Computed values

[rigid-ion Morse (force field)] Ba2TiSnO6 (space group P4mm) (remark: doubtful): mixing energy relative to BaTiO3 and BaSnO3 in the R3m structure = -2.093 meV/atom
[rigid-ion Morse (force field)] cubic Ba4TiSn3O12 (space group Im-3m) (remark: doubtful): mixing energy relative to BaTiO3 and BaSnO3 in the R3m structure = -0.753 meV/atom